Computed values

Q: What does r²SCAN+rVV10 give for GaN in the flat-layer P6_3/mmc-type hexagonal structure (planarity imposed), with Li on 4.17% and P on 4.17% of cation sites (unstressed, disorder represented by a single Ga44Li2P2N48 quasirandom cell)?
A: The volume/cation is 22.10 Å³ and the axial ratio c/a is 1.454.

Task: estimate the detailed balance with unit sticking on r²SCAN+rVV10//rev-vdW-DF2 result for PF3 adsorbed on Ni/Si-terminated NiSi(010) (axes b < a < c) (remark: the same calculation in rev-vdW-DF2 missed its lab check on binding energies).
Answer: log10(k_des/s⁻¹) at 200 °C 3.2, log10(k_des/s⁻¹) at 300 °C 5.5 and log10(k_des/s⁻¹) at 400 °C 7.0

Task: estimate the HSE06 result for a Hf atom (bonded to 4 O at 1.95 to 2.24 Å and 1 Hf at 3.16 Å; 1.7 Å from the defect's centre; 1.0 Å into the monoclinic HfO2 from the interface) at an O vacancy (charge -1; spin moment 1 μB; 0.8 Å into the monoclinic HfO2 from the interface) in a stack of monoclinic HfO2(001) on amorphous SiO2 (remark: one small model of the interface).
Answer: IAO-derived net atomic charge q(Hf) in the ground state 1.17 e

Q: What does r²SCAN ΔSCF on r²SCAN+rVV10 geometries give for a C atom (in C2H5Al; bonded to 3 H and C) of the adsorbed product of the step O-H* + O-AlEt2* → (O)2AlEt* + C2H6 (earlier: AlEt3 monomer binds at O-H and loses Et as C2H6) on hydroxylated α-Al2O3(0001), with 15.3 bridging OH per nm² (coverage 0.73 per nm²) (remark: not checked against measurements; the product may have lower forms)?
A: The initial-state effect on the C 1s BE shift relative to the C atom bonded to 3 H and C in AlEt3 vapor is -0.35 eV and the final-state (screening) contribution to the C 1s binding-energy shift relative to C bonded to 3 H and C in gaseous AlEt3 is -0.78 eV.

Q: What does r²SCAN+rVV10 + harmonic transition-state theory on rescaled r²SCAN geometries and vibrations give for Ar diffusing interstitially in Ti2N (P4_2/mnm) (along the fastest direction [001], Ar pressure of 1 bar, assuming a dilute solution and no compound formation) (remark: not checked against measurements; one saddle of the network is mostly a move of host atoms, with an assumed prefactor; in at least one functional the barrier is too small to resolve; rough, as the barrier is comparable to kT)?
A: The base-10 logarithm of the permeability in atoms per meter per second at 100 °C is -92.2, the base-10 logarithm of the permeability in atoms per meter per second at 400 °C is -44.5 and the base-10 logarithm of the permeability in atoms per meter per second at 800 °C is -22.4.

Task: estimate the PBEsol ΔSCF on HSE06 geometries result for a C atom (bonded to 4 Si at 1.81 to 1.98 Å; 2.8 Å from the defect's centre; 1.3 Å into the 4H-SiC from the interface at the Si face (0001) of 4H-SiC) at interstitial H (charge +1; 1.5 Å into the amorphous SiO2 from the interface at the Si face (0001) of 4H-SiC) in a stack of nitrided SiO2 on the (0001) and (000-1) faces of 4H-SiC (remark: atoms' shifts narrowly missed their lab check; one small model of the interface; includes a wider rearrangement of the stack; atoms move off their sites).
Answer: C 1s binding energy shift with respect to the average in the interior of defect-free 4H-SiC 0.98 eV, initial-state contribution to the C 1s core-level shift relative to the mean line position inside defect-free 4H-SiC 1.01 eV and final-state term of ΔBE(C 1s) vs. avg. BE inside defect-free 4H-SiC -0.03 eV

Task: estimate the PBEsol ΔSCF on r²SCAN+rVV10 geometries result for an N atom (bonded to 2 C and Hf; one of 2 alike) of intact adsorbed Hf(NEtMe)4 on adsorbate-free Al (111) facet (at a coverage of 0.69/nm²) (remark: not checked against measurements; the hole is probably overscreened in this small cell).
Answer: core-level N 1s binding-energy shift (relative to N bonded to 2 C and Hf in gaseous Hf(NEtMe)4, after adding the adsorbate-free surface's work function) -0.08 eV

Q: What does HSE06 give for near-interface V_Al, SiO2 on the polar faces of Al0.25Ga0.75N (0.6 Å into the Al0.25Ga0.75N from interface 1, the metal face, (0001), of Al0.25Ga0.75N against SiO2, at a site bonded to 3 N + 1 O) (remark: one site in one model; the defect moves or rebonds away from this site; includes a wider rearrangement of the stack; not converged with the cell's size; this method missed its lab check)?
A: The (+3/+2) charge transition level above the VBM of Al0.25Ga0.75N is 1.16 eV, the distance below the Al0.25Ga0.75N CBM of the Fermi level at which charge states +3 and +2 have equal formation energy is 2.56 eV, the thermodynamic transition level ε(+3/+2) relative to the valence band maximum of amorphous SiO2 is 2.14 eV and the E_CBM(a-SiO2) − ε(+3/+2) is 5.34 eV.

Task: estimate the optB88-vdW//rev-vdW-DF2 result for the reaction Hf(HCl)CpNCl2* → HfCpNCl2* + HCl* on Hf/N-terminated HfN(100) (remark: the same calculation in rev-vdW-DF2 missed its lab check; an adsorbate's ring lies on the surface, and has nearly left its metal; freeing the products takes more than this barrier; only an estimate, as no saddle converged; a reactant or product has no intact minimum).
Answer: reaction barrier measured from the adsorbed reactant 0.19 eV

Task: estimate the r²SCAN-D4/SMD//B3LYP-D4 result for the aqueous cleavage of the Si-O bond of Si(OH)3-OSi(OH)F2 (a cluster model of SiO2) by HF2⁻ (3 further explicit waters, etchant at 1 mol/L, associative path) (remark: this method missed its lab check).
Answer: reactant-complex free energy at 25 °C, referenced to the free reactants -22.2 kJ mol⁻¹

Q: What does HISS give for the Si_Y defect in bixbyite Y2O3 (Y site, CN = 6 (O), d_avg = 2.28 Å, M = 0 μB (q = -1), 1 μB (q = -2), metastable at q = -2) (remark: it has rearranged away from the named sites; the host also self-traps holes; such values missed their lab check)?
A: The vertical emission energy for radiative hole capture at charge state -2 is 4.96 eV.

Q: What does LAK on r²SCAN geometries give for MgZnO2 (Pmc2₁) with Sn replacing 3.12% of the Zn atoms, a dopant density of 6.6×10²⁰ cm⁻³ (long-range-ordered alloy, regularly spaced neutral dopants, constrained to the pristine r2SCAN cell, no SO coupling) (remark: not checked against measurements)?
A: The ΔE_VBM (doped minus undoped, host cores aligned) is -0.014 eV, the spectral weight retained by the valence band edge is 95 % and the Sn contribution to the valence band maximum is 0.0 %.